Simulation summary

The reaction Si-CH3 + H2S → Si-SH + CH4 of one molecule with one Si-CH3 bond in hydrogenated amorphous silicon carbide (SiC:H) with 42% H (modelled as Si40C44H60) (at one 1.88 Å bond picked as typical, with the attacked Si bonded to 4 C, and the leaving C to 3 H and 1 Si at angles of 106°, 108° and 120° to the bond, with the molecule beside it, before it reacts) was studied in r²SCAN+rVV10 (remark: the glass is a bond-switching model), where its leaving-group distance d(Si–C_lg) at the attacked Si equals 1.89 Å, its Si–S_mol distance at the attacked Si equals 3.69 Å, its separation between the incoming molecule's S and the transferred H equals 1.34 Å and its C···H distance (leaving atom to transferred atom) equals 3.00 Å. Within r²SCAN+rVV10, the reaction Si-C + HCl → Si-Cl + H-C of one molecule with one Si-C bond in H-free amorphous silicon oxycarbide with 9 at.% C (Si42C10O64 model) (at one 1.89 Å bond picked as typical, with the attacked Si bonded to 3 O and 1 C, and the leaving C to 4 Si at angles of 107°, 114° and 117° to the bond, at the transition state) (remark: the glass is a bond-switching model) is found to have a leaving-group distance d(Si–C_lg) at the attacked Si of 2.19 Å, a Si–Cl_mol distance at the attacked Si of 2.75 Å, a separation between the incoming molecule's Cl and the transferred H of 1.90 Å and a C···H distance (leaving atom to transferred atom) of 1.19 Å.